Simulation summary

Task: estimate the r2SCAN result for trigonal In2CrV3C2 (P3m1).
Answer: formation energy from the elements -0.33 eV atom⁻¹

Task: estimate the r2SCAN+rVV10 result for monoclinic PH5I2 (Cm).
Answer: energy separation between the two highest valence bands 0.23 eV

Q: What does r2SCAN give for monoclinic V2CaK3O8 (C2/m)?
A: The formation energy from the elements is -2.52 eV atom⁻¹.

Q: What does r2SCAN give for orthorhombic Zn4Pt4Ca3 (Immm)?
A: The electric field gradient Vzz at Zn is -1.79 ×10²¹ V/m², the (Vxx − Vyy)/Vzz at the Zn site is 0.26, the magnitude of the Zn quadrupole coupling constant is 5.29 MHz and the frequency of the uppermost Zn NQR line is 1.57 MHz.

Task: estimate the r2SCAN result for tetragonal Zn9Cu2Zr (I41/amd).
Answer: bare conduction-electron plasma energy Ep 3.71 eV, minimum unscreened ħω_p over polarizations 3.60 eV, energy of the lowest plasmon mode 13.04 eV, localised surface plasmon Q factor (−ε1/ε2) for 633 nm light 0.01, total solar absorptance of an opaque surface 39 % and visible transmittance T_vis at a film thickness of 10 nm 17 %

Task: estimate the r2SCAN result for rhombohedral Ni15Mg2Y2 (R-3m).
Answer: calculated VBM–CBM gap 0.00 eV

Q: What does r2SCAN+rVV10 give for monoclinic CdI2Cl8 (C2/c)?
A: The nearest-neighbour I–Cl distance is 2.40 Å and the nearest-neighbour Cd–Cl distance is 2.54 Å.

Q: What does r2SCAN give for FrHS2O6F2 (C2/c)?
A: The electron density-of-states effective mass is 0.53 m_0, the effective DOS Nc (T = 300 K) is 9.6e+18 per cm³, the spacing of the two lowest CBs is 1.54 eV, the mh* is 13 m_0, the effective hole mass for density of states calculations is 14 m_0 and the hole effective density of states (Nv) at 300 K is 1.3e+21 per cm³.

Task: estimate the r2SCAN result for orthorhombic In3Zn2Ba3 (Cmcm).
Answer: barium 5p occupation number per atom 6.0, occupied Ba 5p band center relative to the Fermi level -14.14 eV, zinc 3d occupation number per atom 10, occupied Zn 3d band center relative to the Fermi level -7.27 eV, indium 5s occupation number per atom 1.6 and occupied In 5s band center relative to the Fermi level -5.09 eV

Task: estimate the r2SCAN result for rhombohedral Pd2IrRu (R3m).
Answer: ruthenium 4d occupation number per atom 7.1, occupied Ru 4d band center relative to the Fermi level -3.31 eV, iridium 5d occupation number per atom 7.8, occupied Ir 5d band center relative to the Fermi level -3.97 eV, palladium 4d occupation number per atom 9.3 and occupied Pd 4d band center relative to the Fermi level -2.90 eV

Q: What does r2SCAN give for rhombohedral RuAgCa2O6 (R3)?
A: The shear modulus G is 40.1 GPa, the Young's modulus E is 107 GPa, the Poisson's ratio ν is 0.33, the density ρ is 5.10 g cm⁻³, the bulk modulus (K) is 93.6 GPa and the universal elastic anisotropy (AU) is 0.43.

Q: What does r2SCAN give for orthorhombic Sn2InPt2NiCe3 (Amm2)?
A: The worst-axis ρ0λ is 83.8 ×10⁻¹⁶ Ω m².

Task: estimate the r2SCAN result for Y3Pt2Au (Cmmm).
Answer: DOS at EF with SOC 0.59 per eV per atom

Q: What does r2SCAN shifted to the HSE06 gap give for tetragonal Pb2CO3Br2 (P4/mbm)?
A: The direct optical absorption onset E_onset at 1 μm⁻¹ is 4.14 eV, the calculated absorption onset energy minus bandgap is 0.40 eV, the direct optical absorption onset E_onset at 10 μm⁻¹ is 4.48 eV, the direct absorption coefficient at 589 nm is 0.00 per μm and the ideal solar cell efficiency for a 0.5 μm thick absorber with direct absorption only is 0.0 %.

Q: What does r2SCAN give for Y3RhIr2In3 (P-62m)?
A: The yttrium 4d occupation number per atom is 2.0, the occupied Y 4d band center relative to the Fermi level is -2.56 eV, the rhodium 4d occupation number per atom is 8.5, the occupied Rh 4d band center relative to the Fermi level is -2.25 eV, the iridium 5d occupation number per atom is 8.2 and the occupied Ir 5d band center relative to the Fermi level is -2.33 eV.

Q: What does r2SCAN+rVV10 give for monoclinic Rb4HI3 (P2/c)?
A: The formation energy from the elements is -1.31 eV atom⁻¹.